Computed values

compound & space group & system & theory & remark & result \\
\hline
PtGe & Pnma, no. 62 & glide by [010] on the (001) slip plane, between atomic planes 1.07 Å apart, axes b < a < c & LDA on r²SCAN geometries & not checked against measurements & unstable stacking fault energy (relaxed only along the normal) 1420 mJ/m² \\
wurtzite CdSe & P63mc & interstitial Si & r²SCAN+rVV10 & - & Bader charge of the Si atom (defect charge +2) 0.77 e; Bader charge of the Si atom (defect charge 0) 0.42 e \\
a-HfO2 with an OH site density of 6.7 sites/nm² & - & reaction O-H* + Hf(MeCp)2Me(OMe) → O-Hf(MeCp)2Me* + MeOH (Hf(MeCp)2Me(OMe) = methoxo(methyl)bis(methylcyclopentadienyl)hafnium) at a full inhibitor layer of acetic acid (bound by AcOH + OH* → C2H3O2* + H2O; 6.7 per nm²), less one molecule per cell,, 1.19 nm² cell & optB88-vdW//r²SCAN+rVV10 & not checked against measurements; a surface atom is drawn up, over an unknown barrier; one patch of a glass that a learned potential made & reaction energy (from the separated reactants to the adsorbed products) -0.06 eV \\
Ru(0001) surface with a 1/4 ML p(2×2) oxygen adlayer in hcp hollow sites & - & C atom (bonded to O and Co, and to 3 Ru of the surface; one of 2 alike) of intact adsorbed CoCp(CO)2, coverage 0.99 per nm² & RPBE ΔSCF on r²SCAN+rVV10 geometries & its lab check passed, but had no case like this & core-level C 1s binding energy (from the Fermi level, calibrated to one measured line) 285.40 eV \\
the gas-phase reaction Rh(hfac)(C2H4)2 → Rh(C2H4)2 + hfac & - & hfac: hexafluoroacetylacetonato & a collision-limit estimate on PBE0-D3(BJ) & not checked against measurements & log10 of an upper bound on the high-pressure rate constant in s⁻¹ (200 °C) -21.1; log10 of an upper bound on the high-pressure rate constant in s⁻¹ (300 °C) -13.7; log10 of an upper bound on the high-pressure rate constant in s⁻¹ (400 °C) -8.4 \\
the first transition state in the aqueous cleavage of the Si-O bond of Si(OH)2-O in the ring Si(OH)2O(Si(OH)2O) (a cluster model of strained SiO2) by acid hydrolysis with H3O⁺ & - & 3 further explicit waters, etchant at 1 mol/L, associative path; at this point: Si-O forms & ωB97M-V/SMD//B3LYP-D4 & - & Si-O Wiberg bond order (bond to the leaving group) 0.67; intrinsic atomic orbital charge on the central Si 1.95 e; intrinsic atomic orbital charge on the leaving O -1.05 e; Si-O Wiberg bond order (forming bond) 0.06 \\
gas-phase dissociative ionization e⁻ + Co(CO)(NO)(NCMe) → Co(CO)(NO)⁺ + MeCN + 2 e⁻ & - & NCMe: acetonitrile & ωB97M-V//ωB97X-D3(BJ) & not checked against measurements; spin-contaminated & thermochemical threshold energy at 0 K 8.26 eV \\
an intermediate of the gas-phase ligand exchange Ti(CH3CH(CH3)O)4 + AlH3 → TiH(CH3CH(CH3)O)3 + AlH2(CH3CH(CH3)O) & - & singlet, with both the old and the new bonds & PW6B95-D3(BJ)//ωB97X-D3(BJ) & not checked against measurements & enthalpy at 298 K relative to the separated reactants -147.8 kJ/mol \\